{"compound": "hexagonal Pd2Ge", "space_group": "P-62m", "method": "DFT-r2SCAN", "E_f [eV/atom]": -0.53}
{"compound": "orthorhombic SnZrSe₄", "space_group": "Imm2, no. 44", "method": "r²SCAN+rVV10", "E_f [eV/atom]": -0.95}